First-principles data

CuZnO2 [P3m1], +1% uniaxial strain along [1-100] | DFT-r2SCAN | average Poisson strain -0.395 %
Ag4Mg2Sr [I4/mmm, no. 139], [110] axis strained uniaxially by +2% | DFT-r2SCAN | average Poisson strain -0.584 %
chalcopyrite copper aluminium diselenide, [001] axis strained uniaxially by +0.5% | DFT-HSE06 | average Poisson strain -0.205 %
Hf4C2AsS [P-6m2, no. 187], [0001] axis strained uniaxially by -1% | DFT-r2SCAN | average Poisson strain 0.287 %
MgLa4Ag2Zn [R-3m], +1% uniaxial strain along [0001] | DFT-r2SCAN | average Poisson strain -0.248 %
PbGeSeO6 [P312, no. 149], [0001] axis strained uniaxially by +0.75% | DFT-HSE06 | average Poisson strain -0.121 %
SnU [R-3m, no. 166], [0001] axis strained uniaxially by +1.6% | DFT-PBEsol | average Poisson strain -0.264 %
Mo4Al2Nb3 [P-3m1, no. 164], [1-100] axis strained uniaxially by -3% | DFT-r2SCAN | average Poisson strain 1.073 %
GaAl2P3 [P3m1], +1.6% uniaxial strain along [0001] | DFT-r2SCAN | average Poisson strain -0.300 %
Mg2Sc2O5 [P63/mmc], -3% uniaxial strain along [1-100] | DFT-HSE06 | average Poisson strain 1.079 %
Al2Ru [I4/mmm, no. 139], [110] axis strained uniaxially by +2% | DFT-r2SCAN | average Poisson strain -0.420 %
W3TaS7Te [P3m1, no. 156], [11-20] axis strained uniaxially by +3% | r2SCAN+D3(BJ) | average Poisson strain -0.579 %
Zn5In2S8 [I-4m2], -1.6% uniaxial strain along [110] | DFT-HSE06 | average Poisson strain 0.606 %
CdHgZn2S4 [I-42m], -2% uniaxial strain along [001] | DFT-HSE06 | average Poisson strain 0.842 %
Al5CuPtAg [P4mm, no. 99], [001] axis strained uniaxially by -1.5% | DFT-r2SCAN | average Poisson strain 0.488 %
In5N2As2Sb [R3m, no. 160], [0001] axis strained uniaxially by +2% | DFT-r2SCAN | average Poisson strain -0.510 %